Computed values

| formula | symmetry | system | method | remark | result |
|---|---|---|---|---|---|
| Y3PtZn3Si2(10-10) surface | P-62m | 11.7 Å thick layer | r2SCAN | - | density of states within about 0.2 eV of the Fermi energy 0.418 states/eV per atom |
| Ba6Mg2In | Fmmm | (110) surface, 11.2 Å film | vdW-DF | - | density of states within about 0.2 eV of the Fermi energy 0.937 states/eV per atom |
| Heusler ScCu2Ga | - | - | HISS | - | density of states within about 0.2 eV of the Fermi energy 0.237 states/eV per atom; avg. Fermi velocity v_F 7.927 10⁵ m/s |
| HfNb2VN4 | P3m1 | - | vdW-DF3-opt1 | - | density of states within about 0.2 eV of the Fermi energy 0.243 states/eV per atom |
| Ti4Nb3(1 1 0) surface | I4/mmm | 9.2 Å thick layer | r2SCAN | - | density of states within about 0.2 eV of the Fermi energy 1.470 states/eV per atom |
| Mo3IrPt2(1 0 0) surface | P2/m | 4.9 Å thick layer | PBEsol | - | density of states within about 0.2 eV of the Fermi energy 0.827 states/eV per atom |
| Mo2CoNiSi2(11-20) surface | R3m | 3.9 Å thick layer | PBEsol | - | density of states within about 0.2 eV of the Fermi energy 0.884 states/eV per atom |
| Ca3Ni2Ga3 | C2/m | (010) surface, 6.1 Å film | r2SCAN | - | density of states within about 0.2 eV of the Fermi energy 0.505 states/eV per atom |
| MgRuRhSi(1 1 0) surface | F-43m | 8.4 Å thick layer | PBEsol | doubtful | density of states within about 0.2 eV of the Fermi energy 0.628 states/eV per atom |
| Ca2Zn3 | Immm | (100) surface, 8.8 Å film | HSE06 | - | density of states within about 0.2 eV of the Fermi energy 0.505 states/eV per atom |
| Pd8Te | I4/mmm | - | r²SCAN+SOC | - | density of states within about 0.2 eV of the Fermi energy 0.971 states/eV per atom |
| Zr3Ta2C5(1 0 0) surface | C2/m | 18.7 Å thick layer | PBEsol | - | density of states within about 0.2 eV of the Fermi energy 0.394 states/eV per atom |
| Sc6Ge2PTe3 | C2/m | (010) surface, 17.7 Å film | HISS | - | density of states within about 0.2 eV of the Fermi energy 0.251 states/eV per atom |
| IrNi4(1 1 0) surface | I4/m | 11.9 Å thick layer | optPBE-vdW | - | density of states within about 0.2 eV of the Fermi energy 1.767 states/eV per atom; spin polarisation in the vicinity of the Fermi level -10.22 %; highest spin moment of any atom 0.343 μ_B |
| WPt5 | Cmmm | - | HSE06 | - | density of states within about 0.2 eV of the Fermi energy 0.602 states/eV per atom |
| Nb2ZnAl3(10-10) surface | P63/mmc | 4.4 Å thick layer | HSE06 | - | density of states within about 0.2 eV of the Fermi energy 0.817 states/eV per atom |